Task: estimate the DD-PBE0 on HSE06 geometries result for a vacancy of O in alpha-Al2O3 [R-3c] (charge +1, spin 1/2, about C2 symmetry, nucleus: Al with 5 O at 1.84 to 1.95 Å, with the most spin, mean of 2 alike) (remark: the isotropic part lacks core polarization).
Answer: a<sub>iso</sub>(²⁷Al) 138 MHz and axial hyperfine coupling constant b of ²⁷Al with A∥ = a + 2b 12.8 MHz